Task: estimate the ωB97M-V//r²SCAN+rVV10 result for the reaction O-H* + O-Sb(NMe2)2* → (O)2Sb(NMe2)* + HNMe2 (later ligand exchange; following O-H* + Sb(NMe2)3 → O-Sb(NMe2)2* + HNMe2; the grafted Sb is bonded to one O of the surface) on amorphous SiO2 with 4.1 OH per nm² (1.45 nm² cell) (remark: r2SCAN+rVV10 missed its lab check on barriers; may be largely strain; one patch of a glass that a learned potential made).
Answer: activation barrier 0.27 eV, reverse barrier (from the adsorbed products) 0.27 eV and overall barrier (largest rise from any state to a later one, desorption included) 0.83 eV